DFT results

| formula | system | method | remark | result |
|---|---|---|---|---|
| HfO2 (amorphous, 6.7 surface OH per nm²) | surface O atom (bonded to H and Hf, and to Ta of the adsorbate; donating an H bond to O; 1.5 Å below the adsorbate-free surface's top heavy atom) beside intact adsorbed TaF5, coverage 0.84 × 10¹⁴ cm⁻² | PBEsol ΔSCF on r2SCAN+rVV10 geometries | its lab check passed, but had no case like this; one small patch, and a learned potential made the glass | O 1s core-level binding energy (CLBE, from the surface's pre-adsorption vacuum level, aligned to one measured peak) 536.25 eV; O 1s binding energy shift relative to the substrate peak 1.74 eV |
| (101) surface of α-cristobalite SiO2 with a single-silanol density of 4.9 nm⁻² | O atom (in C5H7NiO2; bonded to C and Ni; one of 2 alike) of the adsorbed product of the step O-H* + Ni(acac)2 → O-Ni(acac)* + Hacac, coverage 0.61 × 10¹⁴ cm⁻² | PBEsol ΔSCF on r2SCAN+rVV10 geometries | its lab check passed, but had no case like this; the product may have lower forms | O 1s core-level binding energy (CLBE, from the surface's pre-adsorption vacuum level, aligned to one measured peak) 537.56 eV; O 1s binding energy shift relative to the substrate peak -0.38 eV |
| Al2O3 (amorphous, 7.2 surface OH per nm²) | O atom (bonded to C and Hf; one of 3 alike) of intact adsorbed Hf(OEt)4, coverage 0.45 × 10¹⁴ cm⁻² | r2SCAN ΔSCF on r2SCAN+rVV10 geometries | its lab check passed, but had no case like this; one small patch, and a learned potential made the glass; the surface is metastable, as it has a lower form; a bond of the surface opens | O 1s core-level binding energy (CLBE, from the surface's pre-adsorption vacuum level, aligned to one measured peak) 535.39 eV; O 1s binding energy shift relative to the substrate peak -0.64 eV; O 1s BE shift from the substrate line (initial-state part only) -0.53 eV; core-hole screening contribution to the O 1s BE shift relative to the substrate signal -0.11 eV |